First-principles data

ordered Sn0.75Ge0.25Te (space group R3m) / DFT-r2SCAN / magnetic moment per atom 0.00 Bohr magnetons per atom
Be7SiN6 (space group R-3m) / DFT-r2SCAN / magnetic moment per atom 0.00 Bohr magnetons per atom
MgGa3 (space group Pm-3m) / DFT-r2SCAN / magnetic moment per atom 0.00 Bohr magnetons per atom
Na2GeSi3P6 (space group C2) / DFT-HSE06 / magnetic moment per atom 0.00 Bohr magnetons per atom
Ba2GeP4 (space group I-42d) / DFT-r2SCAN / magnetic moment per atom 0.00 Bohr magnetons per atom
gurimite (barium orthovanadate) / r2SCAN+U / magnetic moment per atom 0.00 Bohr magnetons per atom
Sr2CsI5 (space group P21/c) / DFT-HSE06 / magnetic moment per atom 0.00 Bohr magnetons per atom
Ti7AlN8 (space group P4/mmm) / DFT-r2SCAN / magnetic moment per atom 0.00 Bohr magnetons per atom